DFT results

At the DD-PBE0 on HSE06 geometries level, Co_i in cubic gallium arsenide (charge +1, spin 1, about Td symmetry, nucleus: Ga with 4 As at 2.45 to 2.46 Å, 8.39 Å from the atom with the most spin, mean of 24 alike) shows a spin-up minus spin-down electron count in the atom's Voronoi cell of 0.001 electrons. According to PBEsol on HSE06 geometries, Zn on Si's site next to interstitial Li in diamond cubic Si (Fd-3m) (charge 0, spin 1/2, about C1 symmetry, nucleus: Si with 3 Si at 2.33 to 2.37 Å, 1 Zn at 2.45 Å and 1 Li at 2.65 Å, 3.85 Å from the atom with the most spin) (remark: probably depends on the cell's size) has a spin-up minus spin-down electron count in the atom's Voronoi cell of 0.064 electrons. According to PBEsol on HSE06 geometries, interstitial Ir in 4H-SiC (P63mc) (4H polytype, charge 0, spin 1/2, about C1 symmetry, nucleus: Ir with 3 C at 1.93 to 2.15 Å and 5 Si at 2.14 to 2.60 Å, part of the defect, 1.93 Å from the atom with the most spin) has a spin-up minus spin-down electron count in the atom's Voronoi cell of 0.216 electrons. According to r2SCAN on HSE06 geometries, the F_O–Zr_Hf pair in monoclinic hafnium oxide (P21/c) (charge 0, spin 1/2, on the O site with 3 Hf at a mean 2.08 Å, about C1 symmetry, nucleus: F with 2 Hf at 2.10 to 2.25 Å and 1 Zr at 2.22 Å, part of the defect, 2.22 Å from the atom with the most spin) has a spin-up minus spin-down electron count in the atom's Voronoi cell of 0.048 electrons. According to r2SCAN on HSE06 geometries, Co_Hf in tetragonal HfSiO4 (hafnium silicate) (I41/amd) (charge -1, spin 2, about C2v symmetry, nucleus: O with 1 Si at 1.63 Å, 1 Co at 2.03 Å and 1 Hf at 2.23 Å, 2.03 Å from the atom with the most spin, mean of 2 alike) has a spin-up minus spin-down electron count in the atom's Voronoi cell of 0.100 electrons. At the PBEsol on HSE06 geometries level, the V_Ge–H_i pair in diamond-cubic germanium (at the measured lattice, charge -2, spin 1/2, about Cs symmetry, nucleus: Ge with 4 Ge at 2.45 to 2.49 Å, 4.31 Å from the atom with the most spin, mean of 2 alike) (remark: probably depends on the cell's size; sensitive to the k-mesh) shows a spin-up minus spin-down electron count in the atom's Voronoi cell of 0.030 electrons. At the DFT-HSE06 level, Sc on Zr's site next to Ta on Zr's site in monoclinic ZrO2 (P21/c) (charge -1, spin 1/2, about C1 symmetry, nucleus: Zr with 7 O at 2.05 to 2.28 Å, 3.45 Å from the atom with the most spin) shows a spin-up minus spin-down electron count in the atom's Voronoi cell of 0.012 electrons, a spin-up minus spin-down s occupation in the atom's PAW sphere of 0.003 electrons and a Nd↑ − Nd↓ in the atom's PAW sphere of 0.009 electrons. According to r2SCAN on HSE06 geometries, the Ta_Hf–V_O pair in HfZrO4 (HZO) (Pc) (polar orthorhombic phase, Hf and Zr in alternate (001) planes, charge 0, spin 1/2, on the O site with 2 Hf and 2 Zr at a mean 2.19 Å, about C1 symmetry, nucleus: Ta with 6 O at 2.03 to 2.18 Å, part of the defect and with the most spin) has a spin-up minus spin-down electron count in the atom's Voronoi cell of 0.543 electrons. At the DD-PBE0 on HSE06 geometries level, the Si_Ga–V_Ga pair in zincblende gallium phosphide (F-43m) (charge +1, spin 3/2, about Cs symmetry, nucleus: P with 4 Ga at 2.36 to 2.37 Å, 3.79 Å from the atom with the most spin) (remark: the ground state is unsure) shows a spin-up minus spin-down electron count in the atom's Voronoi cell of 0.050 electrons. At the r2SCAN on HSE06 geometries level, Ta_Al in 2H-aluminum nitride (charge +1, spin 1/2, about Cs symmetry, nucleus: Ta with 5 N at 1.96 to 2.78 Å, part of the defect and with the most spin) shows a spin-up minus spin-down electron count in the atom's Voronoi cell of 0.662 electrons. According to PBEsol on HSE06 geometries, the Al_La–V_O pair in hexagonal lanthanum oxide (charge -2, spin 1, on the O site with 4 La at a mean 2.39 Å, about C1 symmetry, nucleus: La with 7 O at 2.31 to 2.75 Å, 8.73 Å from the atom with the most spin) (remark: the ground state is unsure; probably depends on the cell's size) has a spin-up minus spin-down electron count in the atom's Voronoi cell of 0.012 electrons. At the r2SCAN on HSE06 geometries level, Ge on C's site next to N on C's site in C (Fd-3m) (charge 0, spin 1/2, about Cs symmetry, nucleus: C with 4 C at 1.53 to 1.55 Å, 2.35 Å from the atom with the most spin) shows a spin-up minus spin-down electron count in the atom's Voronoi cell of 0.019 electrons. According to PBEsol on HSE06 geometries, P on In's site next to P on In's site in zinc-blende InP (F-43m) (charge +1, spin 1/2, about C1 symmetry, nucleus: In with 4 P at 2.54 to 2.61 Å, 6.35 Å from the atom with the most spin) (remark: this charge is never the stable one) has a spin-up minus spin-down electron count in the atom's Voronoi cell of 0.016 electrons.